Simulation summary

The etch step Br2(g) → Br (on 1 O and 2 Sr) + Br (on 2 Sr) (Br2 breaking its Br-Br bond) on clean tetragonal SrTiO3(001) with SrO as the outermost layer (surface unit cell of 1.21 nm²) was studied in ωB97M-V//r2SCAN+rVV10 (remark: not checked against measurements), where its reaction energy with the separated reactants as the zero of energy equals -1.83 eV. Within rev-vdW-DF2, the dissociation of adsorbed CHNH2 into adsorbed CHNH and H on Mo(111) (remark: not checked against measurements) is found to have a reaction energy at infinite separation of the adsorbed species of -0.66 eV. *SiIN(C(CH3)(NCH3))(CH3) dissociation to *Me-amd + *SiI on the Ni termination of δ-Ni2Si(100) (unit cell with b < a < c) (Me-amd: N,N'-dimethylacetamidinate) was studied in rev-vdW-DF2 (remark: not checked against measurements; an adsorbate has partly split; a bond is so stretched that an adsorbate may be little more than its pieces), where its reaction energy at infinite separation of the adsorbed species equals 0.15 eV. The reaction MoCl5 → MoCl4* + Cl* at a full inhibitor layer of acetylacetone (enol) (bound by Hacac → C5H7O2* + H*; 2.6 per nm²) on clean C54-TiSi2(001) surface (1.57 nm² surface unit cell) was studied in optB88-vdW//r2SCAN+rVV10 (remark: not checked against measurements; other bonds change too; the inhibitors move aside, over an unknown barrier; the slab has a lower form), where its ΔE, separated reactants → adsorbed products equals -2.02 eV. Within RPBE//rev-vdW-DF2, the elementary step cyclo[C(CH2CH3)(SiH2)CHCHCHCH]* ⟶ cyclo[C(CH2CH3)(SiH)CHCHCHCH]* + H* on the Ru/Si-terminated (110) facet of RuSi in the CsCl structure (remark: not checked against measurements) is found to have a reaction energy at infinite separation of the adsorbed species of 0.20 eV. C5H6(ad) → C5H5(ad) + H(ad) on TaSi2(10-12) (Si-terminated) was studied in r2SCAN+rVV10//rev-vdW-DF2 (remark: not checked against measurements), where its reaction energy at infinite separation of the adsorbed species equals 0.10 eV. Within rev-vdW-DF2, the dissociation of adsorbed CH3C(O)C(CH)CH2 into adsorbed CH2C(CH)C(CH2)O and H on Ru(10-11) (remark: not checked against measurements) is found to have a reaction energy at infinite separation of the adsorbed species of -0.24 eV. Within r2SCAN+rVV10//rev-vdW-DF2, the surface reaction Al(CH3)Cl_ads → AlCl_ads + CH3_ads over Co(0001) (remark: this method puts whole depositions too far uphill) is found to have a reaction energy at infinite separation of the adsorbed species of -0.25 eV. C2H2* → 2 CH* on Ni/Si-terminated NiSi(111) was studied in RPBE//rev-vdW-DF2 (remark: not checked against measurements), where its reaction energy at infinite separation of the adsorbed species equals 0.30 eV. The reaction Hf(NMe2)4 → C8H23HfN4* + H* (by C-H scission; Hf(NMe2)4 = tetrakis(dimethylamido)hafnium) at a full inhibitor layer of CF3COOH (bound by CF3COOH → C2OF3* + O* + ½ H2; 3.4 per nm²) on bare W(110) (1.48 nm² cell) was studied in r2SCAN+rVV10 (remark: not checked against measurements; a product has no bond to the surface, and might desorb), where its ΔE, separated reactants → adsorbed products equals -1.92 eV. Within HSE06-D3(BJ)//r2SCAN+rVV10, the reaction PH3(g) → PH2* + H* (dissociative adsorption) at the two atoms of one dimer (bare Si and bare Si) on clean 2×1-reconstructed Si(001) surface with one Ga atom at the nearest like surface site to which the reaction site is not bonded (surface cell area 2.36 nm²) (remark: not checked against measurements) is found to have a reaction energy with the separated reactants as the zero of energy, to the product of -2.41 eV. Within ωB97M-V//r2SCAN+rVV10, the etch step *Ga + *OH + HBr(g) → *Ga-Br + H2O(g) (HBr turning OH into H2O, with its Br going to Ga; once the site has reacted with 1 HBr) on bare amorphous InGaZnO4 (1.16 nm² cell) (remark: not checked against measurements; one patch of a glass that a learned potential made; other bonds change too) is found to have a reaction energy ΔE = E(separated products) − E(separated reactants), best site found of -0.94 eV.